amorphous In-Ga mixed oxide with a molar In-to-Ga ratio of 1:1, nearest metal to an H on metal at interstitial H (charge -1); HSE06 on r2SCAN geometries (remark: such values missed their lab check, which had only other elements; a learned potential made the glass; some sites include a lasting rearrangement of the glass; most sites probably have a lower form); mean magnitude of the ¹¹⁵In quadrupolar coupling constant C_Q over 12 sites where that atom is In 289 MHz; min abs(C_Q) for ¹¹⁵In over 12 sites where that atom is In 184 MHz; maximum magnitude of the ¹¹⁵In quadrupolar coupling constant C_Q over 12 In sites 467 MHz; 1σ dispersion in the magnitude of C_Q (e²qQ/h) for ¹¹⁵In over 12 indium sites 93 MHz; mean ¹¹⁵In abs(C_Q), 4 sites bonded to 4 O and 1 H 240 MHz; mean ¹¹⁵In abs(C_Q), 6 sites bonded to 5 O and 1 H 270 MHz
a-In–Ga–Zn–O with cation ratio In:Ga:Zn = 3:1:2, metal with a share of the trapped electrons at an O vacancy (charge 0); r2SCAN meta-GGA (remark: such values missed their lab check, which had only other elements; a learned potential made the glass; some sites may ionize in a larger cell; some sites include a lasting rearrangement of the glass); site-averaged magnitude of C_Q for ¹¹⁵In coordinated to 5 O (11 sites) 185 MHz
a-In–Ga–Zn–O with cation ratio In:Ga:Zn = 2:1:2, nearest metal to an H on metal at an O vacancy holding one H (charge -1; with two electrons trapped on metals); r2SCAN meta-GGA (remark: such values missed their lab check, which had only other elements; a learned potential made the glass; most sites may ionize in a larger cell; some sites aren't minima in HSE06; some sites include a lasting rearrangement of the glass; most sites are probably less stable than at charge +1); mean magnitude of the ¹¹⁵In quadrupolar coupling constant C_Q over 10 sites where that atom is In 274 MHz; min abs(C_Q) for ¹¹⁵In over 10 sites where that atom is In 154 MHz; maximum magnitude of the ¹¹⁵In quadrupolar coupling constant C_Q over 10 In sites 501 MHz; 1σ dispersion in the magnitude of C_Q (e²qQ/h) for ¹¹⁵In over 10 indium sites 111 MHz; mean ¹¹⁵In abs(C_Q), 3 sites bonded to 4 O and 1 H 319 MHz; mean ¹¹⁵In abs(C_Q), 7 sites bonded to 5 O and 1 H 254 MHz